vanadium aluminium carbide MAX phase; vdW-DF2; atomic volume: 12.5 Å^3/atom
ordered Hf0.5Zr0.5Si (space group P4/mmm); PBEsol (remark: without LO-TO splitting); maximum zone-center phonon frequency (no LO-TO splitting): 364 cm⁻¹
C50H60N4S2 (space group P-1), under an applied pressure of 2 GPa; rVV10 (remark: doubtful: the cell isn't fully relaxed; without LO-TO splitting); maximum zone-center phonon frequency (no LO-TO splitting): 3146 cm⁻¹
MnTaSe5 (space group P21/m), +1.5% strain along the [010] axis, no transverse cell relaxation; rVV10 (remark: not the ground state); average nearest-neighbor distance: 2.553 Å; minimum first-shell distance around Se: 2.487 Å; distance from Se to its farthest first-shell neighbor: 2.809 Å
Zr4AsSe5 (space group C2/m), -2.4% biaxial strain in the (001) plane; HSE06; atomic volume: 22.8 Å^3/atom
PtRu (space group Pm-3m), constrained to the RuAl lattice; PBEsol; calculated E_gap: 0.00 eV
SnPb4Se5 (space group R-3m), -2.4% uniaxial strain along [1-100]; GFN1-xTB (tight binding); ΔE vs. the undeformed cell: 2.619 meV atom⁻¹; stress along the uniaxial loading direction (positive for tension): -1.306 GPa
Mn2Hf2N (space group Cmmm); PET-OMat-S (machine-learned potential); atomic volume: 13.9 Å^3/atom
CuRhHf4 (space group Cmmm); PBEsol (remark: doubtful: two programs disagree under PBEsol); 589 nm refractive index: 3.473; Im(ñ) at 193 nm: 2.353
Zn5Hg3S5Se3 (space group P3m1), (0001) in-plane biaxial strain of -0.5%; Stillinger-Weber (force field); ΔE vs. the undeformed cell: 0.404 meV atom⁻¹; avg. in-plane stress (+ = tension): -0.570 GPa
Pb3HgS3Se (space group R3m); PBEsol; atomic volume: 24.8 Å^3/atom
RuMg2H6 (space group Fm-3m), under an applied pressure of 6 GPa; DD-RSH-CAM (remark: doubtful: the step to a band edge, which was taken from another method's bands, may not hold here); calculated E_gap: 5.23 eV
ZnRu5Hf4 (space group P4/mmm), under an applied pressure of 5 GPa; r2SCAN+SOC; calculated E_gap: 0.00 eV
elemental lithium (space group I4/mmm); r2SCAN; elastic tensor component C33: 13.82 GPa; elastic tensor component C44: 11.79 GPa; ν (Hill average): 0.348; longitudinal sound speed in the polycrystalline material: 5.867 km/s; polycrystalline shear wave velocity: 2.830 km/s; Debye temperature from elastic constants: 343.5 K [experiment: Li (Im-3m): longitudinal speed of sound = 6030 m/s; Li (cubic, Im-3m): Poisson's ratio = 0.3734 (298 K), transverse speed of sound = 2.706 km/s (0 K); Li (phase not stated): Debye temperature = 344 K (limit as T approaches 0 K)]
C15 Al2Pu; PBEsol (remark: not the ground state); atomic volume: 19.2 Å^3/atom
Al5NAs2Sb2 (space group Cm), under an applied pressure of 1 GPa; PBEsol; atomic volume: 22.4 Å^3/atom
GeHfO3 (space group Pm-3m), under an applied pressure of 3 GPa; PBEsol; atomic volume: 13.2 Å^3/atom
W3TaS4Se4 (space group Imm2), (010) in-plane biaxial strain of -0.8%; HSE06+D3(BJ); average DOS within approximately ±0.4 eV of the Fermi level: 0.207 states/eV per atom; ΔE vs. the undeformed cell: 2.147 meV atom⁻¹; avg. in-plane stress (+ = tension): -2.433 GPa
VInCd2As4 (space group I-4), (001) in-plane biaxial strain of +0.75%; r2SCAN; strain perpendicular to the (001) plane: -1.067 %
Fe5Si (space group P-62m), (0001) in-plane biaxial strain of +0.5%; PBEsol; ΔE vs. the undeformed cell: 0.856 meV atom⁻¹; avg. in-plane stress (+ = tension): 2.853 GPa
CrTa7 (space group I4/mmm); r2SCAN; bulk elastic modulus: 204 GPa
SrLi2GeSe4 (space group I-42m), under an applied pressure of 0.5 GPa; CHGNet 0.3.0 (machine-learned potential); atomic volume: 23.9 Å^3/atom
Pb4SSeTe2 (space group Imma); r2SCAN; atomic volume: 31.3 Å^3/atom
Zr3S2Se2Te2 (space group P3m1), P3m1 ordering, 18% unlike pairs; mBEEF (remark: doubtful: it includes the strain energy of another functional's geometry); relative energy vs. the P3m1 ordering with 16% heteroatomic pairs: -28.02 meV atom⁻¹
PtRhScCd (space group F-43m); OFR2; atomic volume: 16.5 Å^3/atom
Cs6H4ClF (space group C2/m); GW (G0W0 from r2SCAN); calculated E_gap: 5.13 eV
IrPd4RuSi3 (space group Amm2); r2SCAN (remark: without LO-TO splitting); maximum zone-center phonon frequency (no LO-TO splitting): 411 cm⁻¹
In9Ir2La (space group P6/mmm); vdW-DF-cx; calculated E_gap: 0.00 eV
SnW3 (space group Pm-3n); WC (remark: doubtful: it includes the strain energy of another functional's geometry); formation energy: 0.38 eV per atom
Mn4Fe2GeSi (space group P-4m2), -2.4% biaxial strain in the (001) plane; MACE-MPA-0 (machine-learned potential); ΔE vs. the undeformed cell: 6.822 meV atom⁻¹; avg. in-plane stress (+ = tension): -3.694 GPa
LiBaSr3B3N6 (space group R-3m); HSE06; atomic volume: 15.3 Å^3/atom
PbBi2SrO6 (space group R3); HSE06 (remark: doubtful: it includes the strain energy of another functional's geometry); formation energy: -1.40 eV per atom